DFT results

Crystal	Symmetry	System	Method	Remark	A_iso(⁶⁹Ga) [MHz]	Axial hyperfine coupling constant b of ⁶⁹Ga (with A∥ = a + 2b) [MHz]
wurtzite GaN	P63mc	Ca on Ga's site, charge 0, spin 1/2, about Cs symmetry, nucleus: Ga with 4 N at 1.93 to 1.95 Å, 3.38 Å from the atom with the most spin	r²SCAN on HSE06 geometries	the isotropic part lacks core polarization; in a test radical the isotropic part was over 25% off the all-electron value	-16.5	0.57